RPBE on rescaled PBEsol geometries run on WSi2, step along [3-31] on the (110) surface, C11b structure, unreconstructed, one layer high, from the vicinal (3 2 -3) surface with terraces 5.7 Å wide (remark: the same calculation in r2SCAN+rVV10 missed its lab check) finished: step energy per repeat unit along the edge = 899 meV, step energy per unit length = 113.4 meV/Å
GGA-PBEsol run on RuAl (Pm-3m), step along [010] on the Al-ended (100) surface, unreconstructed, one layer high, from the vicinal (201) surface with terraces 6.0 Å wide, second lowest-energy edge termination in PBEsol at midway chemical potentials, whose least coordinated atom is Al with 8 neighbours, with 0.5 fewer Al atoms per period than the crystal and its terraces would have (remark: the same calculation in r2SCAN+rVV10 missed its lab check) finished: ledge energy per edge period with μ at the mean of its pure-element bounds = 1179 meV, step formation energy β per unit length (chemical potentials halfway between the elemental limits) = 396.1 meV/Å, formation energy per step period at the chemical potential of elemental ruthenium = 872 meV, formation energy per step period at the chemical potential of elemental aluminum = 1486 meV
LDA on rescaled PBEsol geometries run on Rh (Fm-3m), [010] step on the (100) surface, unreconstructed, one layer high, from the vicinal (301) surface with terraces 5.7 Å wide (remark: the same calculation in r2SCAN+rVV10 missed its lab check) finished: step energy per repeat unit along the edge = 516 meV, step energy per unit length = 137.4 meV/Å
RPBE on rescaled PBEsol geometries run on Ta (Im-3m), [1-10] step on the (110) surface, unreconstructed, one layer high, from the vicinal (7 7 -2) surface with terraces 11.5 Å wide (remark: the same calculation in r2SCAN+rVV10 missed its lab check) finished: step energy per repeat unit along the edge = 805 meV, step energy per unit length = 170.5 meV/Å
r2SCAN+rVV10 on rescaled PBEsol geometries run on NiAl (Pm-3m), [001] step on the (110) surface, unreconstructed, one layer high, from the vicinal (320) surface with terraces 10.1 Å wide, lowest-energy edge termination in PBEsol at midway chemical potentials, whose least coordinated atom is Al with 8 neighbours, with 0.5 more Al atoms per period than the crystal and its terraces would have (remark: this method missed its lab check) finished: ledge energy per edge period with μ at the mean of its pure-element bounds = 301 meV, step formation energy β per unit length (chemical potentials halfway between the elemental limits) = 105.4 meV/Å, formation energy per step period at the chemical potential of elemental nickel = 646 meV, formation energy per step period at the chemical potential of elemental aluminum = -43 meV
r2SCAN+rVV10 on rescaled PBEsol geometries run on Al (Fm-3m), open step along [11-2] on the (111) surface, unreconstructed, one layer high, from the vicinal (132) surface with terraces 5.7 Å wide (remark: this method missed its lab check) finished: step energy per repeat unit along the edge = 507 meV, step energy per unit length = 104.0 meV/Å
GGA-PBEsol run on NiSi2, type A step (close-packed edge, {100}-type riser) between (111) terraces, fluorite structure, unreconstructed, terrace ending in a whole Si-Ni-Si layer, one layer high, from the vicinal (112) surface with terraces 8.8 Å wide, third lowest-energy edge termination in PBEsol at midway chemical potentials, whose least coordinated atom is Ni with 4 neighbours, with 1 fewer Si atom per period than the crystal and its terraces would have (remark: the same calculation in r2SCAN+rVV10 missed its lab check) finished: ledge energy per edge period with μ at the mean of its pure-element bounds = 1043 meV, step formation energy β per unit length (chemical potentials halfway between the elemental limits) = 273.5 meV/Å, formation energy per step period at the chemical potential of elemental nickel = 705 meV, formation energy per step period at the chemical potential of elemental silicon = 1381 meV
r2SCAN+rVV10 on rescaled PBEsol geometries run on Ru (P6_3/mmc), [0001] step on the (10-10) surface, unreconstructed, terrace ending in a close pair of planes, one layer high, from the vicinal (4-1-30) surface with terraces 9.4 Å wide, second lowest-energy edge termination in PBEsol, whose least coordinated atom is Ru with 5 neighbours (remark: this method missed its lab check; run without spin, though a magnetic state lies lower) finished: step energy per repeat unit along the edge = 1101 meV, step energy per unit length = 258.8 meV/Å